r²SCAN shifted to the HSE06 gap gives Ba<sub>2</sub>Cu<sub>3</sub>O<sub>6</sub> in #10 a computed absorption edge offset above E<sub>g</sub> of 0.02 eV, a direct absorption onset at α = 10 μm⁻¹ of 1.85 eV and a limiting efficiency of a 0.5-micrometre-thick solar cell based on the direct absorption spectrum of 28.3 %.

r²SCAN shifted to the HSE06 gap gives GdCuOTe in #129 a computed absorption edge offset above E<sub>g</sub> of 0.49 eV, a direct absorption onset at α = 10 μm⁻¹ of 3.45 eV, a direct absorption coefficient at 589 nm of 0.00 per μm and a limiting efficiency of a 0.5-micrometre-thick solar cell based on the direct absorption spectrum of 8.1 %.

r²SCAN shifted to the HSE06 gap gives BaCu<sub>2</sub>S<sub>2</sub> in #70 a computed absorption edge offset above E<sub>g</sub> of 0.11 eV, a direct absorption onset at α = 10 μm⁻¹ of 2.63 eV, a direct absorption coefficient at 589 nm of 0.36 per μm and a limiting efficiency of a 0.5-micrometre-thick solar cell based on the direct absorption spectrum of 18.7 %.

r²SCAN+U shifted to the HSE06 gap predicts that SrBiCr<sub>2</sub>O<sub>6</sub> in #1 has a computed absorption edge offset above E<sub>g</sub> of 0.13 eV, a direct absorption onset at α = 10 μm⁻¹ of 1.85 eV, a direct absorption coefficient at 589 nm of 35 per μm and a limiting efficiency of a 0.5-micrometre-thick solar cell based on the direct absorption spectrum of 24.4 %.

r²SCAN+U shifted to the HSE06 gap gives NiPdNpO<sub>6</sub> in #163 a computed absorption edge offset above E<sub>g</sub> of 0.00 eV, a direct absorption onset at α = 10 μm⁻¹ of 3.10 eV, a direct absorption coefficient at 589 nm of 0.00 per μm and a limiting efficiency of a 0.5-micrometre-thick solar cell based on the direct absorption spectrum of 11.9 %.

r²SCAN shifted to the HSE06 gap predicts that ZrTiIr<sub>2</sub>Bi<sub>2</sub> in #6 has a computed absorption edge offset above E<sub>g</sub> of 0.05 eV, a direct absorption onset at α = 10 μm⁻¹ of 2.01 eV, a direct absorption coefficient at 589 nm of 12 per μm and a limiting efficiency of a 0.5-micrometre-thick solar cell based on the direct absorption spectrum of 31.0 %.

r²SCAN+U shifted to the HSE06 gap predicts that Cu2Co3O8 in P-1 has a computed absorption edge offset above E<sub>g</sub> of 0.01 eV, a direct absorption onset at α = 10 μm⁻¹ of 1.12 eV, a direct absorption coefficient at 589 nm of 61 per μm and a limiting efficiency of a 0.5-micrometre-thick solar cell based on the direct absorption spectrum of 25.4 %.

r²SCAN shifted to the HSE06 gap gives Sm<sub>4</sub>HoN<sub>5</sub> in #79 (remark: 4f levels left out) a computed absorption edge offset above E<sub>g</sub> of 0.25 eV, a direct absorption onset at α = 10 μm⁻¹ of 1.16 eV, a direct absorption coefficient at 589 nm of 23 per μm and a limiting efficiency of a 0.5-micrometre-thick solar cell based on the direct absorption spectrum of 20.2 %.

r²SCAN+U shifted to the HSE06 gap predicts that MnIn<sub>2</sub>SnO<sub>6</sub> in #148 has a computed absorption edge offset above E<sub>g</sub> of 0.92 eV, a direct absorption onset at α = 10 μm⁻¹ of 4.14 eV, a direct absorption coefficient at 589 nm of 0.35 per μm and a limiting efficiency of a 0.5-micrometre-thick solar cell based on the direct absorption spectrum of 11.0 %.

r²SCAN+U shifted to the HSE06 gap gives BaNiPuO6 in P21/c a computed absorption edge offset above E<sub>g</sub> of 0.12 eV, a direct absorption onset at α = 10 μm⁻¹ of 3.02 eV, a direct absorption coefficient at 589 nm of 0.00 per μm and a limiting efficiency of a 0.5-micrometre-thick solar cell based on the direct absorption spectrum of 15.7 %.

r²SCAN+rVV10 shifted to the HSE06 gap gives Rb<sub>4</sub>FeS<sub>4</sub> in #137 a computed absorption edge offset above E<sub>g</sub> of 0.13 eV, a direct absorption onset at α = 10 μm⁻¹ of 1.02 eV, a direct absorption coefficient at 589 nm of 1.1 per μm and a limiting efficiency of a 0.5-micrometre-thick solar cell based on the direct absorption spectrum of 18.6 %.

r²SCAN+rVV10 shifted to the HSE06 gap predicts that Pt<sub>2</sub>SnS<sub>6</sub> in #12 has a computed absorption edge offset above E<sub>g</sub> of 0.33 eV, a direct absorption onset at α = 10 μm⁻¹ of 2.54 eV, a direct absorption coefficient at 589 nm of 0.00 per μm and a limiting efficiency of a 0.5-micrometre-thick solar cell based on the direct absorption spectrum of 14.1 %.

r²SCAN shifted to the HSE06 gap predicts that Li5Nb6O18 in P1 has a computed absorption edge offset above E<sub>g</sub> of 0.09 eV, a direct absorption onset at α = 10 μm⁻¹ of 5.33 eV, a direct absorption coefficient at 589 nm of 0.00 per μm and a limiting efficiency of a 0.5-micrometre-thick solar cell based on the direct absorption spectrum of 14.3 %.

r²SCAN shifted to the HSE06 gap gives wurtzite zinc(II) selenide a computed absorption edge offset above E<sub>g</sub> of 0.05 eV, a direct absorption onset at α = 10 μm⁻¹ of 3.92 eV, a direct absorption coefficient at 589 nm of 0.00 per μm and a limiting efficiency of a 0.5-micrometre-thick solar cell based on the direct absorption spectrum of 12.0 %.

r²SCAN+U+rVV10 shifted to the HSE06 gap gives Rb<sub>3</sub>Fe<sub>2</sub>I<sub>8</sub> in #1 a computed absorption edge offset above E<sub>g</sub> of 0.43 eV, a direct absorption onset at α = 10 μm⁻¹ of 2.54 eV, a direct absorption coefficient at 589 nm of 2.1 per μm and a limiting efficiency of a 0.5-micrometre-thick solar cell based on the direct absorption spectrum of 21.0 %.

r²SCAN shifted to the HSE06 gap gives RhPSe in #61 a computed absorption edge offset above E<sub>g</sub> of 0.39 eV, a direct absorption onset at α = 10 μm⁻¹ of 2.05 eV, a direct absorption coefficient at 589 nm of 14 per μm and a limiting efficiency of a 0.5-micrometre-thick solar cell based on the direct absorption spectrum of 19.2 %.

r²SCAN shifted to the HSE06 gap gives FeSi<sub>4</sub>P<sub>4</sub> in #1 a computed absorption edge offset above E<sub>g</sub> of 0.48 eV, a direct absorption onset at α = 10 μm⁻¹ of 2.67 eV, a direct absorption coefficient at 589 nm of 0.055 per μm and a limiting efficiency of a 0.5-micrometre-thick solar cell based on the direct absorption spectrum of 13.0 %.

r²SCAN+rVV10 shifted to the HSE06 gap predicts that AgAlCl<sub>5</sub> in #15 has a computed absorption edge offset above E<sub>g</sub> of 0.00 eV, a direct absorption onset at α = 10 μm⁻¹ of 1.48 eV, a direct absorption coefficient at 589 nm of 3.9 per μm and a limiting efficiency of a 0.5-micrometre-thick solar cell based on the direct absorption spectrum of 31.3 %.

r²SCAN+rVV10 shifted to the HSE06 gap predicts that Bi<sub>2</sub>Se<sub>2</sub>ICl in #156 has a computed absorption edge offset above E<sub>g</sub> of 0.18 eV, a direct absorption onset at α = 10 μm⁻¹ of 2.57 eV, a direct absorption coefficient at 589 nm of 1.6 per μm and a limiting efficiency of a 0.5-micrometre-thick solar cell based on the direct absorption spectrum of 22.2 %.

r²SCAN shifted to the HSE06 gap predicts that Ca2ScGaSe5 in Cmc21 has a computed absorption edge offset above E<sub>g</sub> of 0.22 eV, a direct absorption onset at α = 10 μm⁻¹ of 3.27 eV, a direct absorption coefficient at 589 nm of 0.00 per μm and a limiting efficiency of a 0.5-micrometre-thick solar cell based on the direct absorption spectrum of 12.1 %.

r²SCAN+rVV10 shifted to the HSE06 gap predicts that C<sub>14</sub>H<sub>9</sub>CuN<sub>6</sub>S in #40 has a computed absorption edge offset above E<sub>g</sub> of 0.19 eV, a direct absorption onset at α = 10 μm⁻¹ of 1.70 eV, a direct absorption coefficient at 589 nm of 18 per μm and a limiting efficiency of a 0.5-micrometre-thick solar cell based on the direct absorption spectrum of 28.3 %.

r²SCAN+rVV10 shifted to the HSE06 gap gives V<sub>2</sub>WSe<sub>4</sub>S<sub>2</sub> in #156 a computed absorption edge offset above E<sub>g</sub> of 0.44 eV, a direct absorption onset at α = 10 μm⁻¹ of 1.48 eV, a direct absorption coefficient at 589 nm of 22 per μm and a limiting efficiency of a 0.5-micrometre-thick solar cell based on the direct absorption spectrum of 16.9 %.

r²SCAN+U shifted to the HSE06 gap gives LiMnCrO<sub>4</sub> in #74 a computed absorption edge offset above E<sub>g</sub> of 0.42 eV, a direct absorption onset at α = 10 μm⁻¹ of 3.33 eV, a direct absorption coefficient at 589 nm of 0.00 per μm and a limiting efficiency of a 0.5-micrometre-thick solar cell based on the direct absorption spectrum of 4.0 %.

r²SCAN+rVV10 shifted to the HSE06 gap gives I<sub>3</sub>Cl in #36 a computed absorption edge offset above E<sub>g</sub> of 0.58 eV, a direct absorption onset at α = 10 μm⁻¹ of 2.65 eV, a direct absorption coefficient at 589 nm of 0.015 per μm and a limiting efficiency of a 0.5-micrometre-thick solar cell based on the direct absorption spectrum of 9.3 %.